DFT results

PBEsol predicts that Sc6ZnTe2 (P-62m, #189) has a D(E) averaged from about 0.2 eV below to about 0.2 eV above E_F of 1.155 states/eV per atom.
vdW-DF3-opt1 gives Ge3SiC (Ima2, #46) a D(E) averaged from about 0.2 eV below to about 0.2 eV above E_F of 0.102 states/eV per atom.
LDA gives TiNiGe (P-62m, #189) (biaxially strained by -0.8% in the (10-10) plane) a D(E) averaged from about 0.2 eV below to about 0.2 eV above E_F of 0.671 states/eV per atom.
PBEsol gives TiNbV2N4 (P4/mmm) (+1% biaxial strain in the (110) plane) a D(E) averaged from about 0.2 eV below to about 0.2 eV above E_F of 0.712 states/eV per atom, a strain-induced change in total energy of 3.911 meV atom⁻¹ and an avg. in-plane stress (+ = tension) of 6.784 GPa.